Simulation summary

When AlCu₃Mg₂ (space group P6₃/mmc) is calculated with r2SCAN, the elastic constant C11 is 188 GPa, the elastic constant C12 is 53.9 GPa, the elastic constant C13 is 53.6 GPa, the elastic constant C33 is 191 GPa and the elastic constant C44 is 52.8 GPa.
When La2Pd3AgGe4 (space group P-4m2) is calculated with r2SCAN, the electronic density of states at the Fermi level N(EF) is 0.43 per eV per atom.
We ran r2SCAN on Al2CrS4 (space group Fd-3m) and found that its minimum Cr–S interatomic distance is 2.36 Å and its minimum Al–S interatomic distance is 2.42 Å.
When GaMnSi (space group I4/mmm) is calculated with r2SCAN, the unscreened intraband plasma energy is 3.18 eV, the minimum unscreened plasma energy over polarizations is 1.42 eV, the energy of the lowest plasmon mode is 20.02 eV, the solar-weighted absorptance of an optically thick sample is 58 %, the visible light transmittance of a 10 nm film is 33 % and the spectral width of the hyperbolic regime is 0.00 eV.
When CrBiSe₃ (space group P2₁/m) is calculated with r²SCAN+rVV10, the m*h (2° off [101̄]) is 0.30 m0, the m*h (16° off [101]) is 1.1 m0 and the hole mass along the b-axis is 1.1 m0.
We ran r2SCAN on Ga₃ZnAg₂ (space group C2/m) and found that its CIELAB lightness L* is 93, its a* value is -1, its color parameter b* is 1 and its C* value in CIELAB color space is 1.
When AlCa₂Si (space group Amm2) is calculated with r2SCAN, the elastic constant C44 is 27.5 GPa, the elastic constant C55 is 38.9 GPa and the elastic constant C66 is 44.2 GPa.
When Bi₂In₂Au₃ (space group C2/m) is calculated with r²SCAN+rVV10, the incompressibility is 56 GPa.
We ran r2SCAN on CuNi₂ (space group Immm) and found that its unscreened intraband plasma energy is 6.40 eV, its minimum unscreened plasma energy over polarizations is 6.23 eV, its energy of the lowest plasmon mode is 4.92 eV, its width of the transparent window on the high-energy side of the plasmon is 0.00 eV, its localised surface plasmon Q factor (−ε1/ε2) for 633 nm light is 0.71 and its solar-weighted absorptance of an optically thick sample is 29 %.
When Sn₄Pt₄Ba (space group P4₂/n) is calculated with r2SCAN, the electronic density of states at the Fermi level N(EF) is 0.32 per eV per atom.
We ran r2SCAN on Rh₂LaCaN₂ (space group P4̄m2) and found that its magnitude of e²qQ/h at the N site is 1.68 MHz and its highest ν_NQR(N) is 1.28 MHz.
When AlRu₅Sc₆ (space group Immm) is calculated with r2SCAN, the unscreened intraband plasma energy is 4.00 eV, the minimum unscreened plasma energy over polarizations is 3.61 eV, the energy of the lowest plasmon mode is 12.83 eV, the solar-weighted absorptance of an optically thick sample is 42 %, the visible light transmittance of a 10 nm film is 32 % and the spectral width of the hyperbolic regime is 0.00 eV.
We ran r2SCAN on AgPd₇Sb₂ (space group I4/mmm) and found that its N(EF) with SOC is 0.34 per eV per atom.
We ran r2SCAN on Ca2VPt3Si4 (space group P-4m2) and found that its formation energy per atom is -0.9 eV per atom.
We ran r²SCAN+U shifted to the HSE06 gap on Fe₂Ag₅F₁₂ (space group C2/m) and found that its long-wavelength refractive index is 1.92, its ion-clamped dielectric constant is 3.68, its Δn(λ → ∞) is 0.333, its birefringence at 589 nm is 1.834, its direct optical absorption onset E_onset at 1 μm⁻¹ is 1.99 eV and its calculated onset–gap separation (E_onset − E_gap) is 0.05 eV.
When CrLa₂LiO₆ (space group P1̄) is calculated with r²SCAN+U, the calculated direct gap Eg^dir is 0.63 eV.